Computed values

formula & symmetry & method & result \\
\hline
Pu₂Pt₃Si₅ & Ibam & r²SCAN & plutonium 6d density of states at the Fermi energy per eV per plutonium atom 0.23; plutonium 5f density of states at the Fermi energy per eV per plutonium atom 1.55; platinum 5d density of states at the Fermi energy per eV per platinum atom 0.14; silicon 3p density of states at the Fermi energy per eV per silicon atom 0.13 \\
SrPbSn₂Cl₈ & P1̄ & r²SCAN+rVV10 & ΔE_hull 66 meV atom⁻¹; cohesive energy (E_coh) 3.52 eV per atom; volumetric mass density 3.71 g/cm^3; spin-orbit-corrected formation energy per atom -1.615 eV per atom \\
Zr₅Ga₂Bi & I4/mcm & r²SCAN & shear modulus 62.0 GPa; modulus of elasticity in tension 157 GPa; Poisson ratio 0.27; volumetric mass density 7.85 g/cm^3; bulk modulus −V(∂P/∂V) 113 GPa; universal anisotropy index A^U 0.05 \\
ordered Mg₀.₅Cd₀.₅Te & I4̄2d & HSE & calculated minimum direct energy gap 2.45 eV; bandgap calculated with spin–orbit coupling (SOC) 2.16 eV; calculated E_g^dir (with SOC) 2.16 eV \\
VPN₃ & Amm2 & r²SCAN & volume per atom 12 Å^3/atom \\
TiTa₂NbC₄ & P2/m & r²SCAN & imaginary part of the interband dielectric function at 0.5 eV 29; imaginary part of the interband dielectric function at 0.75 eV 14; imaginary part of the interband dielectric function at 1 eV 9.3; imaginary part of the interband dielectric function at 1.25 eV 8.4; imaginary part of the interband dielectric function at 1.5 eV 8.4; imaginary part of the interband dielectric function at 2 eV 8.1 \\
C10H11BrN4 & P-1 & r²SCAN+rVV10 & volume per atom 10 Å^3/atom \\
ScZrAu₂ & Pm & r²SCAN & Sc-site V_zz 0.78 ×10²¹ V/m²; asymmetry parameter of the electric field gradient at Sc 0.56; absolute value of eQV_zz/h at the scandium nucleus 4.15 MHz; highest Sc NQR frequency 0.860 MHz; Zr-site V_zz 1.29 ×10²¹ V/m²; asymmetry parameter of the electric field gradient at Zr 0.76 \\